alpha-silver gallate [R-3m] (+2.25% biaxial strain in the (0001) plane, other dimensions held) was studied in GGA-PBEsol, where its mean electron mass equals 0.31 electron masses.